First-principles data

| Compound | Space group | Method | Result |
|---|---|---|---|
| ZrTiAuN | Cmcm, orthorhombic | DFT (r2SCAN) | calculated band gap 0.00 eV |
| K₄P₂₁I | Cmcm, orthorhombic | hybrid DFT (HSE06) | calculated band gap 1.79 eV |
| Ag₃Br₂Cl | P3m1, trigonal | hybrid DFT (HSE06) | calculated band gap 2.41 eV |
| P₂H | C2/m, monoclinic | r²SCAN+rVV10 | hole effective mass m_h* at 5° from [100] 0.32 m₀; m* of holes at 5° from the normal to (001) 0.55 m₀; m_h* along b 1.1 m₀ |
| Mg8In2Ga | Immm | DFT (r2SCAN) | number of electrons in occupied 5s states per In atom 1.6; centroid of the occupied In 5s PDOS (E_F = 0) -6.01 eV; number of electrons in occupied 5p states per In atom 3.9; centroid of the occupied In 5p PDOS (E_F = 0) -2.59 eV; number of electrons in occupied 4s states per Ga atom 1.6; centroid of the occupied Ga 4s PDOS (E_F = 0) -6.63 eV |
| Li₂AgVCl₆ | R3, rhombohedral | hybrid DFT (HSE06) | calculated direct gap E_g^dir 2.64 eV |
| TlSnAsF₆ | P3, trigonal | r²SCAN+rVV10 | As–F nearest-neighbor distance 1.78 Å; Sn–F nearest-neighbor distance 2.09 Å; Tl–F nearest-neighbor distance 2.66 Å |
| LaCu2GeSi | I4mm | DFT (r2SCAN) | g(E_F) 0.29 per eV per atom |
| Zr2MoAu | P4/mmm | DFT (r2SCAN) | formation energy per atom -0.36 eV atom⁻¹ |
| Ba₂AuIn | P4/mmm, tetragonal | DFT (r2SCAN) | plasma frequency ω_p 3.48 eV; rms Fermi velocity ⟨v_F²⟩^(1/2) 4.91 ×10⁵ m/s; electrical resistivity times electron MFP 22.3 ×10⁻¹⁶ Ω m²; smallest principal plasma frequency 2.20 eV; largest principal plasma frequency 3.97 eV; ρλ along the most favorable axis 17.6 ×10⁻¹⁶ Ω m² |
| C₁₆H₂₀Cl₂N₄O₄ | C2, monoclinic | r²SCAN+rVV10 shifted to the HSE06 gap | direct absorption edge (α = 1 μm⁻¹) 4.62 eV; calculated offset of the absorption onset above the band gap 0.10 eV; direct absorption edge (α = 10 μm⁻¹) 4.62 eV; direct absorption coefficient at 589 nm 0.00 per μm; ideal PCE at 0.5 μm absorber thickness (direct transitions only) 0.0 % |
| Mg₂Pt₃Zn₂ | C2/m, monoclinic | DFT (r2SCAN) | L* value 84; CIELAB a* 2; CIELAB b* (+ yellow, − blue) 5; chroma in the CIE L*a*b* colour space 5 |